## calcium carbonate in P3221, #154
HSE06 results
formation energy: -2.33 eV/atom
measured: CaCO3 (R-3c): formation enthalpy -1210 kJ/mol (298 K)

## LaCoC2 in Amm2, #38
PBE results
formation energy: -0.26 eV/atom